First-principles data

orthorhombic Ca3Pd (Cmcm, no. 63), wavelength: 633, thickness: 10 by DFT (PBEsol) => lowest plasma energy ħω_p over all polarisations 2.11 eV, power reflection coefficient at 633 nm 68 %, localized surface plasmon resonance quality factor −ε_1/ε_2 at 633 nm 1.15, L* 84, a* -4, b* component in CIE L*a*b* color space 17
monoclinic Sc4CI5 (C2/m, no. 12) by r2SCAN meta-GGA => lowest plasma energy ħω_p over all polarisations 0.30 eV, solar-weighted absorptance of a planar surface 75 %, localized surface plasmon resonance quality factor −ε_1/ε_2 at 633 nm 0.00, power reflection coefficient at 633 nm 19 %, visible light transmission (VLT) at 10 nm film thickness 72 %, absolute reflectance anisotropy between polarizations at 633 nm 14 points
orthorhombic IrI2F2 (Cmmm, no. 65) by r2SCAN meta-GGA => lowest plasma energy ħω_p over all polarisations 1.82 eV, solar-weighted absorptance of a planar surface 63 %, localized surface plasmon resonance quality factor −ε_1/ε_2 at 633 nm 0.00, power reflection coefficient at 633 nm 31 %, visible light transmission (VLT) at 10 nm film thickness 66 %
hexagonal Nb2Sb3S4F (P-6m2, no. 187) by r2SCAN meta-GGA => lowest plasma energy ħω_p over all polarisations 0.72 eV, solar-weighted absorptance of a planar surface 42 %, localized surface plasmon resonance quality factor −ε_1/ε_2 at 633 nm 0.36, power reflection coefficient at 633 nm 55 %, visible light transmission (VLT) at 10 nm film thickness 35 %
trigonal CaIn5N2 (P-3m1, no. 164), wavelength: 633, thickness: 10 by r2SCAN+rVV10 => lowest plasma energy ħω_p over all polarisations 0.53 eV, ω_p,mid/ω_p,max (principal values) 1, power reflection coefficient at 633 nm 75 %, localized surface plasmon resonance quality factor −ε_1/ε_2 at 633 nm 1.34, L* 90, a* -1
YBrF (P4/nmm) by r2SCAN+rVV10 => lowest plasma energy ħω_p over all polarisations 0.06 eV, solar-weighted absorptance of a planar surface 65 %, localized surface plasmon resonance quality factor −ε_1/ε_2 at 1550 nm 0.17, power reflection coefficient at 1550 nm 52 %, absolute reflectance anisotropy between polarizations at 1550 nm 1 points
cubic YMgPd2 (Fm-3m, no. 225), wavelength: 633, thickness: 10 by DFT (PBEsol) => lowest plasma energy ħω_p over all polarisations 6.19 eV, power reflection coefficient at 633 nm 55 %, localized surface plasmon resonance quality factor −ε_1/ε_2 at 633 nm 0.65, L* 75, a* 1, b* component in CIE L*a*b* color space 21
cubic LiAuSb (F-43m, no. 216) by r2SCAN meta-GGA => lowest plasma energy ħω_p over all polarisations 6.34 eV, solar-weighted absorptance of a planar surface 35 %, localized surface plasmon resonance quality factor −ε_1/ε_2 at 633 nm 2.00, power reflection coefficient at 633 nm 74 %, visible light transmission (VLT) at 10 nm film thickness 74 %
hexagonal Nb3AlB5 (P-62m, no. 189), wavelength: 633, thickness: 10 by r2SCAN meta-GGA => lowest plasma energy ħω_p over all polarisations 5.03 eV, power reflection coefficient at 633 nm 71 %, localized surface plasmon resonance quality factor −ε_1/ε_2 at 633 nm 0.87, L* 84, a* -1, b* component in CIE L*a*b* color space 15
B2 PdAl by r2SCAN+rVV10 => lowest plasma energy ħω_p over all polarisations 8.31 eV, solar-weighted absorptance of a planar surface 24 %, localized surface plasmon resonance quality factor −ε_1/ε_2 at 532 nm 0.43, power reflection coefficient at 532 nm 33 %, visible light transmission (VLT) at 10 nm film thickness 77 %, absolute reflectance anisotropy between polarizations at 532 nm 0 points
Ba3Pt4Sb2 (P-62m) by r2SCAN+rVV10 => lowest plasma energy ħω_p over all polarisations 1.83 eV, solar-weighted absorptance of a planar surface 53 %, localized surface plasmon resonance quality factor −ε_1/ε_2 at 1064 nm 0.26, power reflection coefficient at 1064 nm 51 %, visible light transmission (VLT) at 10 nm film thickness 39 %, absolute reflectance anisotropy between polarizations at 1064 nm 45 points
hexagonal TaS2 (P6_3/mmc, no. 194) by r2SCAN meta-GGA => lowest plasma energy ħω_p over all polarisations 0.92 eV, solar-weighted absorptance of a planar surface 72 %, visible light transmission (VLT) at 200 nm film thickness 3 %
KHfSeS (P21/m) by r2SCAN+rVV10 => lowest plasma energy ħω_p over all polarisations 1.00 eV, solar-weighted absorptance of a planar surface 63 %, localized surface plasmon resonance quality factor −ε_1/ε_2 at 633 nm 0.00, power reflection coefficient at 633 nm 12 %, luminous transmittance T_lum at a film thickness of 10 nm 84 %
tetragonal ScTiIr5P2 (P4/mmm, no. 123), wavelength: 450, thickness: 10 by DFT (PBEsol) => lowest plasma energy ħω_p over all polarisations 2.63 eV, power reflection coefficient at 450 nm 62 %, localized surface plasmon resonance quality factor −ε_1/ε_2 at 450 nm 0.10, L* 82, a* 0.00, b* component in CIE L*a*b* color space 0.00
Zr4CN3 (Pm-3m) by r2SCAN meta-GGA => lowest plasma energy ħω_p over all polarisations 7.06 eV, solar-weighted absorptance of a planar surface 25 %, localized surface plasmon resonance quality factor −ε_1/ε_2 at 800 nm 4.46, power reflection coefficient at 800 nm 91 %, visible light transmission (VLT) at 10 nm film thickness 76 %, absolute reflectance anisotropy between polarizations at 800 nm 0 points
tetragonal BaGaAl3 (I4mm, no. 107), wavelength: 250, thickness: 10 by DFT (PBEsol) => lowest plasma energy ħω_p over all polarisations 2.57 eV, ω_p,mid/ω_p,max (principal values) 1, power reflection coefficient at 250 nm 68 %, localized surface plasmon resonance quality factor −ε_1/ε_2 at 250 nm 1.47, L* 84, a* -1
tetragonal CaTeBrF (P4/nmm, no. 129) by r2SCAN+rVV10 => lowest plasma energy ħω_p over all polarisations 0.00 eV, solar-weighted absorptance of a planar surface 65 %, localized surface plasmon resonance quality factor −ε_1/ε_2 at 1550 nm 4.58, power reflection coefficient at 1550 nm 65 %, absolute reflectance anisotropy between polarizations at 1550 nm 83 points
hexagonal CaZnGa (P-6m2, no. 187), wavelength: 350, thickness: 10 by DFT (PBEsol) => lowest plasma energy ħω_p over all polarisations 4.19 eV, ω_p,mid/ω_p,max (principal values) 0.56, power reflection coefficient at 350 nm 48 %, localized surface plasmon resonance quality factor −ε_1/ε_2 at 350 nm 0.11, L* 82, a* 2
cubic PbMo2O6 (Fm-3m, no. 225), wavelength: 633, thickness: 10 by DFT (PBEsol) => lowest plasma energy ħω_p over all polarisations 5.12 eV, ω_p,mid/ω_p,max (principal values) 1, optical transmission window width above the lowest-energy plasmon 0.85 eV, power reflection coefficient at 633 nm 4 %, localized surface plasmon resonance quality factor −ε_1/ε_2 at 633 nm 0.00, L* 34
BaMg2IrH8 (Pmmm), wavelength: 633, thickness: 10 by r2SCAN meta-GGA => lowest plasma energy ħω_p over all polarisations 3.15 eV, optical transmission window width above the lowest-energy plasmon 0.26 eV, power reflection coefficient at 633 nm 15 %, localized surface plasmon resonance quality factor −ε_1/ε_2 at 633 nm 0.00, L* 33, a* 19
orthorhombic Ba2BiSb2 (Immm, no. 71), wavelength: 1550, thickness: 10 by DFT (PBEsol) => lowest plasma energy ħω_p over all polarisations 1.24 eV, ω_p,mid/ω_p,max (principal values) 0.51, power reflection coefficient at 1550 nm 48 %, localized surface plasmon resonance quality factor −ε_1/ε_2 at 1550 nm 0.24, L* 76, a* 0.00
hexagonal HgNbS2 (P-6m2, no. 187), wavelength: 633, thickness: 10 by r2SCAN meta-GGA => lowest plasma energy ħω_p over all polarisations 1.74 eV, ω_p,mid/ω_p,max (principal values) 1, optical transmission window width above the lowest-energy plasmon 0.09 eV, power reflection coefficient at 633 nm 27 %, localized surface plasmon resonance quality factor −ε_1/ε_2 at 633 nm 0.00, L* 61
rhombohedral K2Cu5P3 (R3m, no. 160) by r2SCAN+rVV10 => lowest plasma energy ħω_p over all polarisations 0.07 eV, solar-weighted absorptance of a planar surface 56 %, localized surface plasmon resonance quality factor −ε_1/ε_2 at 633 nm 0.00, power reflection coefficient at 633 nm 31 %
orthorhombic HfTa15O35 (Amm2, no. 38), wavelength: 633, thickness: 10 by r2SCAN meta-GGA => lowest plasma energy ħω_p over all polarisations 0.01 eV, ω_p,mid/ω_p,max (principal values) 0.99, optical transmission window width above the lowest-energy plasmon 1.36 eV, power reflection coefficient at 633 nm 38 %, localized surface plasmon resonance quality factor −ε_1/ε_2 at 633 nm 0.00, L* 48